Calculated properties

| Crystal | Space group | Theory | Resistivity times mean free path [10⁻¹⁶ Ω m²] | Resistivity times mean free path, along the best axis [10⁻¹⁶ Ω m²] | Resistivity times mean free path, along the worst axis [10⁻¹⁶ Ω m²] | Spin polarisation of the current, negative for the minority spin [%] |
|---|---|---|---|---|---|---|
| Al4Fe3Mn2 | P-3m1 | DFT (r2SCAN) | 11.8 | 10.7 | 12.4 | 77 |